With one-shot HSE06 on r²SCAN+rVV10 orbitals and geometries, we obtain for a vacuum-separated HfO₂ (112) slab containing 8 cation planes and constructed from the tetragonal structure (space group P42/nmc) (indexed with a = 3.6 Å, b = 3.6 Å, c = 5.2 Å, coverage of 1 H₂O per 36 Å² on each surface) (remark: not checked against measurements; it may have no barrier to the lower form; sensitive to the arrangement of H; only metastable; the k-mesh can miss a band edge) a bulk-referenced electron affinity (average of the two surfaces) of 2.20 eV. With one-shot HSE06 on r²SCAN+rVV10 orbitals and geometries, we obtain for a free-standing (110) slab of monoclinic (P21/c) Hf₀.₅Zr₀.₅O₂ with 8 cation layers (1 HCl adsorbed on each side of the slab per 38 Å² cell, alternating Hf and Zr cation planes) (remark: not checked against measurements; sensitive to the arrangement of H; the k-mesh can miss a band edge) a χ (from bulk CBM, face with higher E_vac) of 3.44 eV and an electron affinity (EA) based on the bulk conduction band edge, on the side where the vacuum level is lower of 3.32 eV.